First-principles data

formula	symmetry	system	theory	remark	result
C2 Hg1 N2	I-42d, No. 122	sheared by +1.5% between the [110] and [001] axes	rev-vdW-DF2	doubtful: it relaxed to a cell whose proportions differ from the given one's by over 8%	electron effective mass m* 1.06 m₀
Mn4Ni5	I4/mmm	-	PBEsol	not the ground state	theoretical VBM–CBM gap 0.00 eV
Ag3 Ba3 Cd2 Ga1 Ge6	F222, No. 22	-	PET-OMat-S (machine-learned potential)	without LO-TO splitting	maximum zone-center phonon frequency (no LO-TO splitting) 202 1/cm
Cu2 Pb1 Se1 Sn1 Te3	Ama2, No. 40	-	PBEsol	-	formation energy per atom -0.11 eV atom⁻¹